DFT results

| formula | system | method | remark | lattice thermal conductivity (LTC) with 1 × 10^17 defects/cm^3 at T = 300 K [W m-1 K-1] | κ_L at 300 K with 1 × 10¹⁸ defects/cm³ [W m-1 K-1] | 300 K lattice thermal conductivity at a defect density of 1E19 cm-3 [W m-1 K-1] | k_ph (300 K, defect conc. 1e20 cm⁻³) [W m-1 K-1] |
|---|---|---|---|---|---|---|---|
| beta-SiC | Ti dopant on a C site, net charge +2, off-centre Ti in the optimised geometry, akin to an interstitial with an adjacent vacancy, scattering by mobile carriers omitted | PBEsol (partly with r2SCAN force constants) + T-matrix and Boltzmann transport | the same calculation in r2SCAN missed its lab check on dopants that give free carriers; the defect's scattering is probably a little low; may not be converged in the phonon mesh; from a small supercell, whose images affect the defect strongly | 480 | 458 | 344 | 170 |